Q: What does DFT-LDA give for Y2Ti2GeSi (P4mm, no. 99)?
A: The electronic density of states near the Fermi level (within about 0.2 eV) is 1.104 states/eV per atom.

Task: estimate the r2SCAN meta-GGA result for SrGe2S3 (P-3m1) (remark: without LO-TO splitting).
Answer: maximum zone-center phonon frequency (no LO-TO splitting) 275 cm-1

Task: estimate the PET-OMat-S (machine-learned potential) result for ZrPtSn (F-43m).
Answer: mean phonon thermal conductivity κ_ph at a temperature of 300 K 13.43 W/(m·K) and average lattice thermal conductivity of the isotopically pure crystal at 300 K 14.05 W/(m·K)

Task: estimate the WC result for MoP (P-6m2) (+3% shear strain between [0001] and [11-20]).
Answer: electronic density of states near the Fermi level (within about 0.2 eV) 0.406 states/eV per atom and Fermi-surface average of v_F 6.011 10⁵ m/s

Q: What does SCAN give for YAuZnAl2 (I4mm, no. 107)?
A: The electronic density of states near the Fermi level (within about 0.2 eV) is 0.355 states/eV per atom.

Q: What does r2SCAN+D3(BJ) give for Rb2KNa3F6 (C2, no. 5)?
A: The direction-averaged optical dielectric constant is 1.921 and the mean long-wavelength refractive index is 1.386.

Task: estimate the r2SCAN+rVV10 result for TiNiSi (P-62m).
Answer: formation enthalpy -0.84 eV/atom

Q: What does mTASK give for Al2AsSb (I-42d, no. 122) (remark: doubtful)?
A: The CBM effective mass is 0.32 m_0.

Task: estimate the r2SCAN meta-GGA result for KNbSe3 (R-3, no. 148) (remark: without LO-TO splitting).
Answer: maximum zone-center phonon frequency (no LO-TO splitting) 269 cm-1

Task: estimate the DFT (PBEsol) result for AlSiO3 (P-31m, no. 162).
Answer: hole effective mass (harmonic mean over directions) 0.815 m_0, G_H 89.02 GPa, modulus of elasticity (Hill average) 224.5 GPa, elastic stiffness c11 358.0 GPa and elastic stiffness c12 95.82 GPa

Task: estimate the HLE16 result for Hg2Zn2S3Se (R3m, no. 160).
Answer: CBM effective mass 0.18 m_0

Task: estimate the HSE06 hybrid DFT result for Zr5Te (Cmmm, no. 65) (pressure: 8 GPa) (remark: without LO-TO splitting).
Answer: maximum zone-center phonon frequency (no LO-TO splitting) 214 cm-1

Task: estimate the DFT (PBEsol) result for BaCa2LaNi (P4/mmm, no. 123).
Answer: electronic density of states near the Fermi level (within about 0.4 eV) 0.987 states/eV per atom and highest Γ-point phonon frequency of the simulation cell 188.7 cm-1

Task: estimate the r2SCAN+D3(BJ)+SOC result for Cs2RbWF6 (Fm-3m).
Answer: formation enthalpy -2.61 eV/atom

Task: estimate the r2SCAN meta-GGA result for PtCd5 (Cmmm, no. 65) (keeping the PtAu5 lattice).
Answer: electronic density of states near the Fermi level (within about 0.2 eV) 0.228 states/eV per atom

Q: What does PET-OMat-S (machine-learned potential) give for cobalt digermanide (CoGe2) (Cmce, no. 64) (remark: without LO-TO splitting)?
A: The maximum zone-center phonon frequency (no LO-TO splitting) is 273 cm-1.